{"compound": "unsupported w-ZnO(0001) film (P6_3mc, 10 cation layers)", "system": "2×2 lateral cell of 36 Å², positive face decorated with OH⁻ and negative face with H⁺, 2 per face per cell", "method": "r²SCAN+rVV10", "remark": "not checked against measurements", "effective coordination number (ECN) in cation layer 7, counting from the positively polarised face": 4.0, "effective coordination number (ECN) in cation layer 8, counting from the positively polarised face": 4.0, "effective coordination number (ECN) in cation layer 9, counting from the positively polarised face": 4.0, "effective coordination number (ECN) in cation layer 10, counting from the positively polarised face": 3.8}